Computed values

formula	symmetry	case	method	mean distance to the nearest neighbour [Å]	mean distance from the Al site to its 4 nearest neighbours [Å]
Al2SSe2	Cm	on the lattice of Ga2SSe2	DFT (r2SCAN)	2.327	2.355